compound, case, functional, remark, "singlet TS entropy relative to isolated reactants (T = 298 K, p = 1 bar) [J/(mol K)]", ΔE_ZPE (singlet TS minus separated reactants) [kJ/mol]
gas-phase reaction Ta(CH₃)₂Cl₂F + HF → Ta(CH₃)Cl₂F₂ + CH₄, -, ωB97X-D3(BJ), -, -147.2, 1.6
the gas-phase reaction Ru(C2H5)Cp(CO)2 + Si(CH3)(OSiH3)3 → Ru(C2H5)(CH3)(CO)2 + Si(OSiH3)3(cyclo[CHCHCHCHCH]), second reactant: a molecular model of a methyl; surface modeled: a low-k organosilicate, ωB97X-D3(BJ), "another of the model's groups binds in the highest saddle, which may lie too low", -233.1, 3.6